Crystal & Case & Functional & Remark & Common logarithm of the reaction rate constant over the barrier (s⁻¹) at T = 100 °C & Common logarithm of the reaction rate constant over the barrier (s⁻¹) at T = 200 °C & Common logarithm of the reaction rate constant over the barrier (s⁻¹) at T = 300 °C & Common logarithm of the reaction rate constant over the barrier (s⁻¹) at T = 400 °C \\
\hline
amorphous SiO$_{2}$ with 4.1 OH groups per square nanometer & reaction O-H* + O-Fe(iPr-amd)* → (O)2Fe* + HiPr-amd (later ligand exchange; following O-H* + Fe(iPr-amd)2 → O-Fe(iPr-amd)* + HiPr-amd; the grafted Fe is bonded to one O of the surface; iPr-amd = N,N'-diisopropylacetamidinato), slab model with a 1.45 nm² lateral cell & transition-state theory on ωB97M-V//r²SCAN+rVV10 & r2SCAN+rVV10 missed its lab check on barriers; a lower path may exist; may be largely strain; one patch of a glass that a learned potential made; the products lie above the transition state & 11.1 & 11.4 & 11.6 & 11.8 \\